Computed values

Q: What does r2SCAN+rVV10 give for LaGa2(10-12) deposited on LiF(100)?
A: The shortest distance across the interface is 2.59 Å and the interface dipole barrier is 0.757 eV.

Q: What does r2SCAN+rVV10 give for Cs(110) deposited on B(11-20), lattice match 3?
A: The shortest distance across the interface is 2.90 Å and the interface dipole barrier is -1.93 eV.

Task: estimate the r2SCAN+rVV10 result for Im-3m Fe(110) on F-43m BAs(110).
Answer: shortest distance across the interface 2.01 Å and interface dipole barrier 0.309 eV

Q: What does r2SCAN+rVV10 give for In(101) deposited on MgBr2(0001)?
A: The shortest distance across the interface is 3.81 Å and the interface dipole barrier is 0.310 eV.

Q: What does r2SCAN+rVV10 give for Al(111) deposited on B4C(010)?
A: The shortest distance across the interface is 1.99 Å and the interface dipole barrier is 0.0119 eV.

Q: What does r2SCAN+rVV10 give for Sm(0001) deposited on BaS(100)?
A: The shortest distance across the interface is 2.81 Å and the interface dipole barrier is 1.31 eV.

Q: What does r2SCAN+rVV10 give for TaSb2(001) deposited on Zn2SnO4(100) [spinel (110)], lattice match 2?
A: The shortest distance across the interface is 1.84 Å and the interface dipole barrier is -1.03 eV.

Task: estimate the r2SCAN+rVV10 result for P-6m2 NbN(10-10) on Fm-3m Li2S(111).
Answer: shortest distance across the interface 2.22 Å and interface dipole barrier 0.960 eV

Q: What does r2SCAN+rVV10 give for YGe(010) deposited on NaBr(110)?
A: The shortest distance across the interface is 3.03 Å and the interface dipole barrier is 0.622 eV.

Q: What does r2SCAN+rVV10 give for Cu2SnTe3(010) deposited on t-ZrO2(001), lattice match 3?
A: The shortest distance across the interface is 2.97 Å and the interface dipole barrier is -0.161 eV.

Q: What does r2SCAN+rVV10 give for Co2MnSi(111) deposited on rhombohedral Al2O3(0001)?
A: The shortest distance across the interface is 2.17 Å and the interface dipole barrier is 1.52 eV.

Q: What does r2SCAN+rVV10 give for ZnO2H2(001) deposited on trigonal SiO2(01-11)?
A: The shortest distance across the interface is 1.64 Å.

Task: estimate the r2SCAN+rVV10 result for CoSi2(111) deposited on cubic C(111), lattice match 2.
Answer: shortest distance across the interface 1.93 Å

Task: estimate the r2SCAN+rVV10 result for Ti5Si4(001) deposited on MgF2(100), lattice match 2.
Answer: shortest distance across the interface 1.94 Å and interface dipole barrier -0.812 eV

Task: estimate the r2SCAN+rVV10 result for LiF(100) deposited on SrBi2Ta2O9(100).
Answer: shortest distance across the interface 1.97 Å

Task: estimate the r2SCAN+rVV10 result for Pbam Y4C5(010) on F-43m BeSe(111)A, fit 2.
Answer: shortest distance across the interface 1.67 Å and interface dipole barrier -0.250 eV

Q: What does r2SCAN+rVV10 give for MnSb(10-10) deposited on CaS(100)?
A: The shortest distance across the interface is 3.11 Å and the interface dipole barrier is 0.922 eV.

Q: What does r2SCAN+rVV10 give for In(101) deposited on Li2S(111)?
A: The shortest distance across the interface is 3.00 Å and the interface dipole barrier is 1.08 eV.

Task: estimate the r2SCAN+rVV10 result for Ag(111) deposited on Ba5Nb4O15(0001).
Answer: shortest distance across the interface 2.85 Å and interface dipole barrier 2.10 eV

Task: estimate the r2SCAN+rVV10 result for TmAu(100) deposited on SnO2(100), lattice match 3.
Answer: shortest distance across the interface 2.10 Å and interface dipole barrier -1.73 eV

Task: estimate the r2SCAN+rVV10 result for cubic C(111) deposited on Si(111).
Answer: shortest distance across the interface 1.95 Å

Q: What does r2SCAN+rVV10 give for Sb(0001) deposited on CaCO3(0001)?
A: The shortest distance across the interface is 2.84 Å and the interface dipole barrier is 0.190 eV.

Q: What does r2SCAN+rVV10 give for TaNi3(010) deposited on AlSb(110)?
A: The shortest distance across the interface is 2.35 Å and the interface dipole barrier is 0.263 eV.

Task: estimate the r2SCAN+rVV10 result for Tm(0001) deposited on 4H SiC(0001)A.
Answer: shortest distance across the interface 2.28 Å and interface dipole barrier -0.282 eV